monoclinic Co2NiPtCu6 intermetallic (Pm) by r2SCAN => average nearest-neighbor distance around Ni (CN = 12) 2.567 angstrom, average nearest-neighbor distance around Pt (CN = 12) 2.578 angstrom
monoclinic NiPt7Al4 intermetallic (Pm) by r2SCAN => average nearest-neighbor distance around Ni (CN = 12) 2.722 angstrom, average nearest-neighbor distance around Pt (CN = 12) 2.762 angstrom